First-principles data

At the DFT (PBE) level, Pb2ZrSnO6 (Amm2) (+2% biaxial strain in the (001) plane) (remark: doubtful) shows a harmonic average of the effective mass of holes over crystal directions of 1.671 m_e.